Calculated properties

| crystal | space group | method | remark | ΔH_mix relative to Hf2TiSe6 (R-3) and Hf2TiS6 (R-3) [meV per atom] |
|---|---|---|---|---|
| Hf2TiSe4S2 | P-1 | optB86b-vdW | doubtful: it includes the strain energy of another functional's geometry | 1.486 |